Simulation summary

With r²SCAN+rVV10, we obtain for the reaction Si-O + NH3 → Si-NH2 + H-O of one molecule with one Si-O bond in amorphous Hf2Si2O5N2 (at one 1.6 Å bond picked as typical, with the attacked Si bonded to 2 O and 2 N, and the leaving O to 1 Si and 2 Hf at angles of 94° and 154° to the bond) (remark: this method missed its lab check on reaction energies; a learned potential made the glass; other bonds change too; the search is unsure in glasses with a metal) a product-state energy with the free molecule plus empty glass as the zero of energy (negative = more stable) of 0.85 eV.
With RPBE, we obtain for an isolated Re adatom on the clean (001) surface of tetragonal β-Mo2N-type W2N (remark: the same calculation in r2SCAN+rVV10 missed its lab check on barriers; the adatom is only metastable, as it can enter the surface; the adatom is metastable, as it's lower once it enters or rearranges the surface; functionals disagree on its spin; the surface is metastable, as it has a lower form) an Ea for hopping along the fast-diffusion direction of 1.319 eV.
Calculations on a sulfur dopant on an oxygen site in cubic La2O3 in Ia-3, #206 with G0W0@r²SCAN + r²SCAN relaxation energies (remark: r2SCAN misplaces the host's 4f levels; an unsure finite-size correction; the host's gap may be too narrow; not converged with the cell's size; not checked against measurements) yield a transition level (6+/2+) above Ev of 1.20 eV.
Calculations on a loss peak (mostly the bend of CH bonded to two C and Ru) in the infrared difference spectrum (after less before, reacting groups only, field normal to the surface, 20 cm-1 line width) of the step O-Ru(C5H5)(CO)2* + H2O → O-Ru(OH)(CO)2* + CpH (earlier: RuCpEt(CO)2 binds at O-H and loses Et as C2H6) on low-cristobalite SiO2(101) (single-silanol coverage: 4.9 nm⁻²) (cell covering 1.6 square nanometres) with r²SCAN+rVV10 (remark: not checked against measurements; the product may have lower forms) yield an IIR lost per cell (one line of equal height) of 6.1 km/mol.
With r²SCAN+rVV10, we obtain for Zn-doped polar orthorhombic Hf0.5Zr0.5O2 (Pca2₁) with Zn on 3.12% of cation sites and charge-compensating vacancies on 1.56% of O sites (in-plane cell vectors of the polar phase's (111) plane scaled by 0% biaxial strain, own orientation of lowest energy, one special quasi-random Zr16Hf15ZnO63 cell) an average volume per cation of 33.57 Å3 and an average in-plane stress (positive = tensile, negative = compressive) of 0.5 GPa.
With r²SCAN+rVV10 + harmonic transition-state theory on rescaled r²SCAN geometries and vibrations, we obtain for O migration by the interstitial mechanism in V2N in P-31m (in the fastest direction, within the (001) plane, under 1 bar each of H2O and H2, as if the solution stayed dilute and no compound formed) (remark: not checked against measurements; one saddle of the network is mostly a move of host atoms, with an assumed prefactor; beyond the dilute limit, so only a formal value) a log₁₀ of the permeability Φ (atoms m⁻¹ s⁻¹) at 100 °C of 1.4, a log₁₀ of the permeability Φ (atoms m⁻¹ s⁻¹) at 400 °C of 9.6 and a log₁₀ of the permeability Φ (atoms m⁻¹ s⁻¹) at 800 °C of 13.5.
Calculations on a complex of an indium dopant on a hafnium site and a fluorine dopant on an oxygen site in m-HfO2 (lowest-energy configuration for each charge state) with HSEsol (remark: not checked against measurements) yield a trace of the relaxation volume tensor for q = -2, EF at the VBM of 10.7 Å3, a V_rel (q = -2, EF = CBM) of 7.0 Å3, a biaxial strain coefficient of the formation energy ((001) plane, tensile strain positive) in charge state -2, Fermi energy at the valence-band maximum of 0 meV/% and a strain coefficient of the formation energy for uniaxial stress along [100], tension positive, charge state q = -2, EF = VBM of -70 meV/%.
Calculations on an N atom (in C8H21N2Si; bonded to H, C and Si) of reacted SiH2(NHtBu)2 (split into C8H21N2Si (on Si) and H (on Si)) on Si(100)-p(2×2) (clean, buckled dimers) (coverage = 0.42/nm2) with HSE06 ΔSCF on r²SCAN+rVV10 geometries (remark: not checked against measurements; other products may be lower) yield a core-level N 1s binding-energy shift (relative to N bonded to H, C and Si in gaseous SiH2(NHtBu)2) of 0.30 eV.
Calculations on a Zn atom (bonded to 4 O at 1.91 to 2.06 Å) (the 3rd highest in coupling of 3 such) in amorphous gallium zinc oxide with an atomic Ga:Zn ratio of 1:2 (defect-free quenched configuration #4) with r²SCAN (remark: such values missed their lab check; a learned potential made the glass) yield a C_Q(⁶⁷Zn) of -22.4 MHz and an EFG asymmetry parameter η of 0.77.
With ωB97M-V//ωB97X-D3(BJ), we obtain for the gas-phase dissociation MoO2H(iPr-amd)⁺ (rearranged) → MoO2(iPr-amd) + H⁺ (iPr-amd: N,N'-diisopropylacetamidinato) (remark: not checked against measurements) a dissociation energy (T = 0 K) of 9.65 eV.
Calculations on a Ga atom (bonded to 4 O; 3.21 Å from the defect) at an O vacancy (charge 0; the missing O was bonded to 1 In and 2 Ga; nearest metals In at 1.5 Å, Ga at 1.9 Å, In at 3.2 Å, Ga at 3.2 Å and Ga at 3.4 Å) in amorphous indium gallium oxide with an atomic In:Ga ratio of 2:1 with LAK on r²SCAN geometries (remark: such values missed their lab check; a learned potential made the glass; includes a lasting rearrangement of the glass) yield a ⁷¹Ga quadrupolar coupling constant C_Q of 17.0 MHz.
With GGA-PBEsol, we obtain for a (101) superlattice of rutile TiO2 and HfO2 (3 and 1 cation planes in turn, stress-free, space group Pc, the ideal rutile cell's axes, single domain at 0 K and fixed strain) (remark: the same calculation in r2SCAN+rVV10 missed its lab check; the rutile cell can't hold a distortion that may lower it; functionals disagree on whether it's polar; the cell is polar, so this may be a frozen ferroelectric's response; undoped rutile TiO2 comes out much too soft) an out-of-plane εr between E = ±1 MV/cm of 121, a ΔP(1 MV/cm) normal to the layers, stiffer sense of 9.75 μC cm⁻², a dielectric energy density at 1 MV/cm normal to the layers, stiffer field direction of 4.80 J/cm³, an induced polarisation at 1 MV/cm normal to the layers, in the softer sense of 11.45 μC cm⁻² and a Wst at 1 MV/cm out of plane, in the softer sense of 5.69 J/cm³.
Calculations on a manganese dopant on a titanium site in anatase TiO2 in I4_1/amd, #141 (charge -1, spin 2, about D2d symmetry, nucleus: Mn with 6 O at 1.90 to 2.02 Å, part of the defect and with the most spin) with HSE06 yield an atomic spin population (Voronoi partitioning) of 3.722 electrons, a site-projected net spin of s character (PAW sphere) of 0.016 electrons, a local p-channel spin population (PAW-sphere projection) of 0.027 electrons and a d-orbital spin population in the atom's PAW sphere of 3.675 electrons.
Calculations on CH3CO* → CH3C* + O* on Al/Cu-terminated η2-CuAl(001) (axes b < c < a) with optB88-vdW//rev-vdW-DF2 (remark: the same calculation in rev-vdW-DF2 missed its lab check) yield a forward activation barrier from the adsorbed reactant of 0.69 eV.
Calculations on a complex of a magnesium dopant on a scandium site and a magnesium dopant on a scandium site in bixbyite Sc2O3 (lowest-energy configuration for each charge state) with HSE06 (remark: the pair may not be bound; not checked against measurements) yield a transition level (0/2-) above Ev of 1.37 eV, a rate of change with pressure of ET − EV for the (0/-2) level of 5 meV/GPa and a ∂(E_CBM − ε(0/-2))/∂P of 4 meV/GPa.
With HSE06, we obtain for a complex of a carbon dopant on an oxygen site and a carbon dopant on an oxygen site in sapphire (Al2O3) (charge +1, spin 1/2, about C1 symmetry, nucleus: Al with 5 O at 1.84 to 2.02 Å and 1 C at 2.10 Å, 3.0 Å from the atom with the most spin) (remark: the isotropic part lacks core polarization) an isotropic hyperfine parameter a for ²⁷Al of 162 MHz and a b(²⁷Al) = (A∥ − A_iso)/2 of 11.3 MHz.